1. (101)-oriented alpha-cristobalite SiO2 with 4.9 Q3 Si-OH surface sites per nm², band of the bend of OH bonded to Hf and Si (one mode per cell) at the reacting site after the step O-H* + HfI4 → O-HfI3* + HI, cell covering 1.6 square nanometres: PBEsol (remark: not checked against measurements; the product may have lower forms) infrared band strength per cell for out-of-plane polarisation 110 km/mol